Calculated properties

crystal & space group & case & method & result \\
\hline
L12 PdCu3 & - & point defect Pt_Cu, substitution level 1/24 & DFT (PBEsol) & density of states within about 0.4 eV of the Fermi level 0.443 states/eV per atom \\
Ra2CuPoO6 & Fm-3m & neutral point defect Po_Cu, 40-atom host supercell, chemical potentials taken from the elemental phases & r2SCAN meta-GGA & defect formation energy -2.6 eV \\